Within CCSD(T)//PBE0-D3(BJ), the gas-phase reaction P(NEt2)3 → P(NHEt)(NEt2)2 + C2H4 (remark: not checked against measurements) is found to have a single-step enthalpy barrier at 298 K of 283.3 kJ/mol.
the gas-phase reaction SnEt4 + H2S → SnEt3(SH) + C2H6 was studied in CCSD(T)//PBE0-D3(BJ) (remark: not checked against measurements; the barrier from the reactants' complex may be much higher), where its single-step enthalpy barrier at 298 K from separated reactants equals 141.8 kJ/mol.
the gas-phase reaction Hf(CH3)2Cp2 + C6H5OH → Hf(OC6H5)(CH3)Cp2 + CH4 (second reactant: a molecular model of a phenolic hydroxyl; surface modeled: an oxidised carbon mask, or a resist) was studied in PW6B95-D3(BJ)//ωB97X-D3(BJ) (remark: not checked against measurements), where its ΔH‡(298 K) relative to separated reactants on the singlet surface equals 15.6 kJ/mol.
Within CCSD(T)//ωB97X-D3(BJ), the gas-phase silylation WF6 + Si2H6 → W(SiH3)F5 + SiH3F (remark: not checked against measurements; its basis overbinds saddles with such heavy atoms, so the barrier is probably too low) is found to have a ΔH‡(298 K) relative to separated reactants on the singlet surface of 196.6 kJ/mol.
Within PBE0-D3(BJ), the gas-phase reaction GaMe2(OiPr) + H2O → GaMe(OH)(OiPr) + CH4 (remark: not checked against measurements; the barrier from the reactants' complex may be much higher) is found to have a single-step enthalpy barrier at 298 K from separated reactants of 54.5 kJ/mol and an activation entropy at 298 K and 1 bar for a single step, relative to separated reactants of -157 J/(mol K).
the gas-phase reaction SiCl(CH3)3 + cyclo[OSiH2OSiH2] → Si(CH3)3(OSiH2OSiH2Cl) (second reactant: a molecular model of a siloxane ring of two Si; surface modeled: silica) was studied in r2SCAN-D4//ωB97X-D3(BJ) (remark: not checked against measurements), where its ΔH‡(298 K) relative to separated reactants on the singlet surface equals 67.4 kJ/mol.
Within PBE0-D3(BJ)//ωB97X-D3(BJ), the gas-phase reaction Al(CH3)3 + Si(OH)(OSiH3)3 → Al(OSi(OSiH3)3)(CH3)2 + CH4 (second reactant: a molecular model of a lone silanol; surface modeled: silica) (remark: not checked against measurements) is found to have a ΔH‡(298 K) relative to separated reactants on the singlet surface of -39.7 kJ/mol.
the gas-phase reaction GaH2(OEt) → GaH + EtOH was studied in PBE0-D3(BJ) (remark: not checked against measurements), where its single-step enthalpy barrier at 298 K equals 222.8 kJ/mol and its activation entropy ΔS‡ at T = 298 K and p = 1 bar for a single step equals 5 J/(mol K).
the gas-phase reaction TiCl3(StBu) → TiCl3(SH) + Me2C=CH2 was studied in r2SCAN-D4//ωB97M-V (remark: not checked against measurements; a lower saddle may have been missed), where its single-step enthalpy barrier at 298 K equals 132.8 kJ/mol.
Within r2SCAN-D4//PBE0-D3(BJ), the gas-phase reaction Al(iPr-amd)3 + H2O → Al(OH)(iPr-amd)2 + HiPr-amd (iPr-amd: N,N'-diisopropylacetamidinato) (remark: not checked against measurements; the barrier from the reactants' complex may be much higher) is found to have a single-step enthalpy barrier at 298 K from separated reactants of 42.5 kJ/mol.
the gas-phase reaction SiF3N(CH3)2 → CH3NCH2 + SiHF3 was studied in optB88-vdW//PBE0-D3(BJ) (remark: the same calculation in ωB97M-V missed its lab check on main-group barriers), where its single-step activation enthalpy at 298 K equals 295.4 kJ/mol.
Within r2SCAN-D4//ωB97X-D3(BJ), the gas-phase formation of Hf(CH$_{3}$O)$_{3}$(SiH$_{3}$) and SiH$_{3}$OCH$_{3}$ from Hf(CH$_{3}$O)$_{4}$ and Si$_{2}$H$_{6}$ by silylation (remark: not checked against measurements; the saddle lies below the separated products) is found to have a ΔH‡(298 K) relative to separated reactants on the singlet surface of 71.5 kJ/mol.
Within r2SCAN-D4//PBE0-D3(BJ), the gas-phase reaction Rh(EtCp)(cod) → Rh(CH3)(cod) + cyclo[C(CH2)CHCHCHCH] (cod: 1,5-cyclooctadiene) (remark: the same calculation in ωB97M-V missed its lab check on main-group barriers; the saddle lies below the separated products; a bond opens before this saddle, over an unknown barrier) is found to have a single-step activation enthalpy at 298 K of 259.7 kJ/mol.
Within r2SCAN-D4//PBE0-D3(BJ), the gas-phase reaction Mo(OMe)6 → MoH(OMe)5 + HCHO (remark: not checked against measurements) is found to have a single-step enthalpy barrier at 298 K of 208.2 kJ/mol.
the gas-phase reaction SnMe4 + NH3 → SnMe3(NH2) + CH4 was studied in ωB97M-V//PBE0-D3(BJ) (remark: not checked against measurements; the barrier from the reactants' complex may be much higher), where its single-step enthalpy barrier at 298 K from separated reactants equals 172.0 kJ/mol, its one-step Gibbs free energy barrier at 298 K and 1 bar relative to the separated reactants equals 212 kJ/mol, its one-step Gibbs free energy barrier at 500 K and 1 bar relative to the separated reactants equals 238 kJ/mol and its one-step Gibbs free energy barrier at 700 K and 1 bar relative to the separated reactants equals 264 kJ/mol.
Within PBE0-D3(BJ), the gas-phase reaction AlH2(MeCp) → AlH + cyclo[C(CH3)CHCH2CHCH] (remark: the same calculation in ωB97M-V missed its lab check on main-group barriers; the saddle lies below the separated products; a bond opens before this saddle, over an unknown barrier) is found to have a single-step activation enthalpy at 298 K of 198.4 kJ/mol and a one-step entropy of activation (298 K, 1 bar) of -7 J/(mol K).
the homogeneous gas-phase protolytic reaction between WCl$_{5}$ and HI producing WCl$_{4}$I and HCl was studied in r2SCAN-D4//ωB97X-D3(BJ) (remark: the same calculation in ωB97M-V missed its lab check on activation energies; strong spin-orbit coupling is left out), where its 298 K activation enthalpy for the doublet channel measured from the separated-reactant asymptote equals 3.9 kJ/mol.
Within ωB97M-V//ωB97X-D3(BJ), H + MoO$_{2}$F$_{2}$ → HF + MoO$_{2}$F (abstraction, gas phase) (remark: this method missed its lab check on activation energies) is found to have a 298 K activation enthalpy for the doublet channel measured from the separated-reactant asymptote of 55.3 kJ/mol.
Within ωB97M-V//ωB97X-D3(BJ), the gas-phase abstraction Ir(EtCp)(cod) + OH → Ir(cyclo[C(CH2CH2)CHCHCHCH])(cod) + H2O (cod: 1,5-cyclooctadiene) (remark: this method missed its lab check on activation energies) is found to have a 298 K activation enthalpy for the doublet channel measured from the separated-reactant asymptote of -16.1 kJ/mol.
the gas-phase reaction Ti(OiPr)4 + H2S → Ti(OiPr)3(SH) + iPrOH was studied in PBE0-D3(BJ) (remark: not checked against measurements; the saddle lies below the separated products; the barrier from the reactants' complex may be much higher), where its single-step enthalpy barrier at 298 K from separated reactants equals 19.8 kJ/mol and its activation entropy at 298 K and 1 bar for a single step, relative to separated reactants equals -167 J/(mol K).
the gas-phase reaction Lu(OEt)3 → LuH(OEt)2 + MeCHO was studied in r2SCAN-D4//PBE0-D3(BJ) (remark: not checked against measurements; the saddle lies below the separated products), where its single-step enthalpy barrier at 298 K equals 125.8 kJ/mol.
Within RPBE//PBE0-D3(BJ), the gas-phase reaction Si(CH3)3(OC(CF3)(CHC(CF3)(O))) → Si(CH3)3(OH) + CF3CCC(CF3)O (remark: the same calculation in ωB97M-V missed its lab check on main-group barriers) is found to have a single-step activation enthalpy at 298 K of 281.2 kJ/mol.
Within PBE0-D3(BJ), the gas-phase reaction PH2I → PH + HI (remark: not checked against measurements; the products need a change of spin) is found to have a single-step enthalpy barrier at 298 K of 269.1 kJ/mol and an activation entropy ΔS‡ at T = 298 K and p = 1 bar for a single step of 47 J/(mol K).
the gas-phase formation of TaHCl$_{4}$ and SiHCl$_{3}$ from TaCl$_{5}$ and SiH$_{2}$Cl$_{2}$ via ligand exchange was studied in PBE0-D3(BJ)//ωB97X-D3(BJ) (remark: not checked against measurements), where its ΔH‡(298 K) relative to separated reactants on the singlet surface equals 57.3 kJ/mol.